formula  system  theory  remark  result
loss of one O atom from adsorbed HCOOH to the Ru(0001) surface, leaving CHOH* and O*, at a PF3 precoverage of 2.9 per nm²  1.02 nm² cell  r2SCAN+rVV10//rev-vdW-DF2  the same calculation in rev-vdW-DF2 missed its lab check on clean surfaces' barriers  activation energy from the adsorbed reactant 0.77 eV; transition-state destabilisation relative to the clean surface, both energies referenced to the gas (positive = less stable) 0.10 eV
amorphous InGaZnO4 cooled from the melt at 270 K/ps  In atom (bonded to 6 O; 2.98 Å from the defect) at interstitial H (charge +1; as a hydroxyl; nearest metals Zn at 2.3 Å, Zn at 2.5 Å, Ga at 2.7 Å, Ga at 3.0 Å and In at 3.0 Å)  LAK on r2SCAN geometries  such values missed their lab check, which had only other elements; a learned potential made the glass  ¹¹⁵In quadrupolar coupling constant C_Q -174 MHz
ferroelectric lithium metatantalate  Pt at the Li position  DD-RSH-CAM  a further charge may be stable  lowest stable charge state -1 e
amorphous In-Ga-Zn oxide (In:Ga:Zn = 1:4:1)  O atom (bonded to 3 Ga at 1.81 to 2.12 Å), defect-free, quenched sample 6  LAK on r2SCAN geometries  such values missed their lab check; a learned potential made the glass  ¹⁷O C_Q 4.80 MHz